NbGaSr2O6 [I4/m], self-trapped hole; DFT-r2SCAN; trapping energy: 0.39 eV; level position above the VBM: 1.46 eV; structural distortion energy ΔE_dist: 1.07 eV; activation energy for hopping: 0.24 eV
Ga2Y [P6/mmm], (10-10) slab, Ga termination above Y; DFT-r2SCAN; perpendicular relaxation of the outermost gallium atoms away from the slab's central plane: 0.15 Å
columbite-type magnesium metavanadate [Pbcn], Vac_O× defect, Wyckoff 8d, x = 0.25, y = 0.36, z = 0.4, oxygen-rich growth; DFT-r2SCAN; formation enthalpy: 3.22 eV
FeLa3SiS7 [P6_3], (11-20) slab, a half layer of Fe2Si2S2 termination above 2 S, from the bulk band edges; DFT-r2SCAN; VBM depth below vacuum: 4.17 eV
CuSrSb [P6_3/mmc], Li_Sr defect, in the growth regime where the defect forms most readily; r²SCAN+rVV10 with HSE06 band edges; formation energy in the 0 charge state with the Fermi level at the valence band maximum: 0.32 eV; formation energy in the -1 charge state with the Fermi level at the valence band maximum: 0.33 eV
AlSbP (P fraction 0.509) [F-43m], random alloy; r²SCAN+rVV10; atomic volume: 24.3 A^3/atom
SrLuCuS3 [Cmcm], Sr on Lu's site, in the growth that favours it most; r²SCAN with HSE06 band edges; formation energy in the 0 charge state with the Fermi level at the valence band maximum: 1.45 eV; formation energy in the -1 charge state with the Fermi level at the valence band maximum: 1.50 eV
Mn3Tm2Si5 [P4/mnc], (110) slab, Tm termination above Mn; DFT-r2SCAN; electron work function: 3.50 eV
GeTa2O6 [Cc], O vacancy, site 4a at 0.42 0.42 0.08; r²SCAN with HSE06 band edges; (1+/2+) CTL above the VBM: 2.10 eV; (1+/2+) CTL below the CBM: 1.20 eV; (0/1+) CTL above the VBM: 2.23 eV; (0/1+) CTL below the CBM: 1.06 eV
zinc-blende ZnTe, interstitial Ta diffusion, 1+ charge state, unpaired electrons: 2; RPA+ on r²SCAN's orbitals (remark: The search reached its limit of time before it had tried every likely hop, so a lower path is likelier than usual; this method missed its lab check); three-dimensional diffusion barrier: 1.26 eV
Sn10Ir4La5 [P4/mbm], (110) slab, a half layer of La termination above 2 Sn; DFT-r2SCAN; electron work function: 3.33 eV
soda niter (sodium nitrate), (0001) slab, a half layer of Na termination above NO3, from the bulk band edges; DFT-HSE06; electron affinity (EA): 2.04 eV
MoZr5 [C2/m], (100) slab, Zr termination above Zr and ZrMo; DFT-r2SCAN; electron work function: 3.17 eV
TaNb4C5 [Immm], (001) surface, ending in half a plane of TaC over NbC; DFT-r2SCAN; direction-averaged surface stress (tensile positive): 2.2 N/m
Ga3Co2La3 [C2/m], (001) slab, a half layer of Ga termination above La; DFT-r2SCAN; electron work function: 3.00 eV
GaInO3 II, (10-10) slab, GaO2 termination above In2O2; DFT-r2SCAN; surface energy per unit area: 1.20 J m⁻²
Ti2In2O7 [C2/m], F_O defect, 2c (0, 0, 0.5); DFT-HSE06 (remark: further charges may be stable); (0/1+) CTL above the VBM: 4.22 eV; (0/1+) CTL below the CBM: 0.65 eV
Sn2Ba4O [P2_1/m], (001) slab, Ba termination above Ba and SnO; DFT-r2SCAN; direction-averaged surface stress (tensile positive): 0.4 N/m
ordered Mg0.25Hg0.25Zn0.5S [I-42m], V_S defect, in the growth regime where the defect forms most readily; r²SCAN with HSE06 band edges; defect formation energy at mid-gap: 1.92 eV
Pt4Pd3Fe [I4/mmm], (101) slab, Fe termination above Pt and, on the other side, Pt termination above Pd, Pt and Pd; DFT-r2SCAN; average surface energy: 2.14 J m⁻²; half the trace of the mean surface stress tensor (tensile positive): 1.9 N/m
CdMg2O3 [P-3m1], V_Cd defect, in the growth regime where the defect forms most readily; r²SCAN with HSE06 band edges; defect formation energy at mid-gap: 1.57 eV
WSnCu6Se8 [F-43m], Mg_Cu defect; DFT-HSE06 (remark: further charges may be stable); (0/1+) CTL above the VBM: 0.87 eV; (0/1+) CTL below the CBM: 0.18 eV
SbSiTe3 [R-3], (10-17) slab, Te termination above Te (out of SiTe), Si (out of SiTe), Sb, Te and Te, from the bulk band edges; DFT-HSE06; VBM depth below vacuum: 4.91 eV
Zr5Ni4Al [P4/m], (110) surface, ending in half a plane of ZrAl over Zr; DFT-r2SCAN; electron work function: 3.76 eV